First-principles data

Q: What does HSE06+D3(BJ) give for TiMo3S6Te2 (P3m1) (remark: doubtful: it includes the strain energy of another functional's geometry)?
A: The formation enthalpy is -0.90 eV per atom.